Simulation summary

Formula, Symmetry, Functional, Theoretical density [g/cm^3], Decomposition energy (negative if stable) [meV atom⁻¹], Cohesive energy [eV per atom]
LiK3GeO4, C2, r2SCAN meta-GGA, 2.90, 1, 4.06